Q: What does PBEsol give for Co3Ru2Si5 (space group P4/mmm)?
A: The N(E) within ~0.4 eV of EF is 0.529 states/eV per atom.

Q: What does r2SCAN give for neutral Ag on the Au site (AgAu) (next to 6 Ag and 6 Au) in In2Ag3Au3 (space group P2) (periodic cell with 32 atoms)?
A: The N(E) within ~0.4 eV of EF is 0.276 states/eV per atom.

Q: What does PBE give for a neutral S vacancy defect (VS) (site 4 of 4) in MoW2NbS8 (space group Pmm2) (periodic cell with 24 atoms) (remark: doubtful)?
A: The N(E) within ~0.4 eV of EF is 0.280 states/eV per atom.

Q: What does PBE give for C14 YMg2 (space group P63/mmc)?
A: The N(E) within ~0.4 eV of EF is 0.995 states/eV per atom.

Task: estimate the PBEsol result for a neutral Si vacancy defect (VSi) (4-fold site) in Si2CGe (space group R3m) (periodic cell with 28 atoms).
Answer: N(E) within ~0.4 eV of EF 0.151 states/eV per atom

Task: estimate the vdW-DF result for a Sb-for-Te substitution (SbTe) in WNbSe2Te2 (space group P-6m2) (with 12.5% antimony).
Answer: N(E) within ~0.4 eV of EF 0.414 states/eV per atom

Task: estimate the MS2 result for an In-for-Si substitution (InSi) (site 4 of 4) in MoSi2C3 (space group P3m1) (with 6.25% indium).
Answer: N(E) within ~0.4 eV of EF 0.305 states/eV per atom

Q: What does r2SCAN give for Al2Ga2N2AsP (space group P2) (remark: doubtful)?
A: The N(E) within ~0.4 eV of EF is 0.059 states/eV per atom.

Q: What does rVV10 give for MoHfN2 (space group P-6m2)?
A: The N(E) within ~0.4 eV of EF is 0.540 states/eV per atom.

Q: What does PBE give for a neutral Ti vacancy defect (VTi) (site 1 of 2) in Ti2ZrHfN4 (space group I-4m2) (periodic cell with 32 atoms)?
A: The N(E) within ~0.4 eV of EF is 0.363 states/eV per atom.

Q: What does PBEsol give for a Mg-for-Al substitution (MgAl) in Bi3AlGa2 (space group P3m1) (1/4 substitution)?
A: The N(E) within ~0.4 eV of EF is 0.174 states/eV per atom.

Q: What does PBEsol give for a Cu-for-Fe substitution (CuFe) (4-fold site) in iron(II,III) oxide (space group I41/amd) (1/12 substitution)?
A: The N(E) within ~0.4 eV of EF is 0.655 states/eV per atom, the spin polarization near the Fermi level is -20.09 %, the net μ_spin per cell is 20.35 Bohr magnetons and the largest local magnetic moment (spin contribution) is 3.490 Bohr magnetons.

Task: estimate the vdW-DF-cx result for a Sn-for-Bi substitution (SnBi) in In2GaP2Bi (space group P3m1) (1/4 substitution).
Answer: N(E) within ~0.4 eV of EF 0.098 states/eV per atom

Task: estimate the r2SCAN result for neutral H at an interstitial site (H_{i}) in FeB-type titanium monosilicide (periodic cell with 32 atoms).
Answer: N(E) within ~0.4 eV of EF 0.365 states/eV per atom

Q: What does LDA give for a Pt-for-Ni substitution (Pt_{Ni}) in Pt2Mo-type Ni2V (space group Immm) (with 25% platinum)?
A: The N(E) within ~0.4 eV of EF is 0.795 states/eV per atom.

Q: What does revPBE give for a neutral N vacancy defect (Va_{N}) (site 2 of 2) in β-divanadium nitride (space group P-31m) (periodic cell with 27 atoms)?
A: The N(E) within ~0.4 eV of EF is 0.700 states/eV per atom.